Computed values

PBEsol predicts that a (100)-oriented surface of MgHfBi (space group P4/nmm) (6.5 Å thick) has a surface energy σ of 1.19 J/m². PET-OMat-S+D3(BJ) (machine-learned potential) gives a neutral vacant Si site (Va_Si) in SiP (space group P3̄m1) (36-atom supercell, P-rich conditions) an E_form of 1.60 eV.